DFT results

Li3MgW2Pd18 in I4mm
functional: DFT-HSE06
atomic volume: 15 Å³/atom

MgLu3Rh3ZnCu in Pm
functional: DFT-PBEsol
atomic volume: 18 Å³/atom

Ta4Nb4Ru in I4/mmm
functional: DFT-PBEsol
atomic volume: 17 Å³/atom

ScHfCuGa in F-43m
functional: DFT-r2SCAN
atomic volume: 18 Å³/atom

Cu2HfS3 in C2/m
functional: DFT-PBEsol
atomic volume: 18 Å³/atom

Mn5Ni in No. 189
functional: MEAM (force field)
atomic volume: 12 Å³/atom

Sb2OSSe in No. 12
functional: MACE-MPA-0+D3(BJ) (machine-learned potential)
atomic volume: 22 Å³/atom

Hf2Zr2V3Fe3W2 in No. 160
functional: MACE-MPA-0 (machine-learned potential)
atomic volume: 16 Å³/atom

Fe3Pt6MnNi2 in No. 12
functional: DFT-HSE06
remark: not the ground state
atomic volume: 14 Å³/atom

PbBi2O6 in P-31m
functional: DFT-PBEsol
atomic volume: 16 Å³/atom

ordered Cd0.75Zn0.25Te0.5Se0.5 in No. 5
functional: vdW-DF-cx
atomic volume: 30 Å³/atom

GdPd2Si in No. 62
functional: DFT-r2SCAN
atomic volume: 18 Å³/atom

Cd3HgSe2S2 in Amm2
functional: WC
atomic volume: 26 Å³/atom

CrW7B8 in C2
functional: DFT-r2SCAN
atomic volume: 10 Å³/atom

Mn3Fe2Ge3 in No. 69
functional: rVV10
atomic volume: 12 Å³/atom

Ca3Zn2Cd2 in No. 71
functional: DFT-r2SCAN
atomic volume: 26 Å³/atom